Computed values

1. Ta(N(CH3)2)3(NH2) adsorbed on N-terminated ε-TaN(10-11): rev-vdW-DF2 shortest Ta-N distance (adsorbate Ta, surface N) 2.27 Å, minimum Ta(ads)-Ta(surf) bond distance 2.87 Å, shortest N-Ta distance (adsorbate N, surface Ta) 2.19 Å, longest intra-adsorbate Ta-N bond length 2.37 Å, longest intra-adsorbate C-N bond length 1.49 Å
2. a-In–Ga–Zn–O with cation ratio In:Ga:Zn = 1:4:1, Ga atom (bonded to 4 O; 3.35 Å from the defect) at interstitial H (charge +1; as a hydroxyl; nearest metals Ga at 2.5 Å, Zn at 2.5 Å, In at 3.0 Å, Ga at 3.4 Å and In at 3.4 Å): LAK on r2SCAN geometries (remark: such values missed their lab check; a learned potential made the glass) ⁷¹Ga quadrupolar coupling constant C_Q 19.6 MHz
3. amorphous SiO₂ after drying, with exposed, strained Si and a free OH coverage of 1.4 per nm², HfCl4 adsorbed on a full inhibitor layer of aniline (bound by aniline → C6H6N* + H*; 1.4 per nm²), A = 1.45 nm², P = 10 Pa: transition-state theory on HSE06-D3(BJ)//r2SCAN+rVV10 (remark: not checked against measurements; one patch of a glass that a learned potential made; the slab has a lower form; with estimated vibrations) log10(θ) at adsorption-desorption equilibrium for the intact molecule, 250 °C, reactions ignored -1.2
4. 3C-SiC [F4̄3m], point defect S_{C}, charge state +2: r²SCAN S–Si distance to the 4 nearest Si neighbors 2.18 Å, stretching force constant between sulfur and each of its 4 nearest silicon atoms 8.3 eV/Å²
5. Σ83 (119)[1-10] symmetric tilt grain boundary in fcc Cu: LAK + Landauer transport (remark: the same calculation in r2SCAN missed its lab check; may depend on the cell's size) ASR (area-specific resistance) 0.112 fΩ m², R̄ 11.2 %, Landauer G/A 0.9925 ×10¹⁵ S/m²
6. gaseous MoCl(CO), name: carbonylchloromolybdenum: ωB97X-D3(BJ) net Hirshfeld charge on the Mo atom 0.36 e, net Hirshfeld charge on the Cl atom -0.33 e, Hirshfeld charge of the carbonyl ligand -0.04 e, Hirshfeld atomic spin population of molybdenum 4.38, Hirshfeld atomic spin population of chlorine 0.14, Hirshfeld spin on the bound CO 0.49
7. hydroxylated rutile SnO2(110), with 4.7 terminal OH and 4.7 bridging OH per nm², after adsorbing 4.7 HF per nm², removal of one surface atom as H2O(g), lateral cell area of 1.29 nm²: r2SCAN+rVV10 (remark: not checked against measurements; an upper bound; sensitive to the slab's thickness) energy cost of removal at the easiest site found, with any ligands abstracted from the surface 0.96 eV
8. P-doped Si₃Ge (P-4m2, 0.694% of Si sites substituted, 2.5×10²⁰ cm⁻³), ordered alloy, periodic array of neutral dopants, site beside 4 Si, at the undoped r2SCAN lattice, site symmetry -42m: r²SCAN (remark: not checked against measurements; another form is close in energy, and other methods may prefer it) SOC-induced change in E_F − E_CBM (undoped host, rigid-band approximation, same electron concentration) 0.000 eV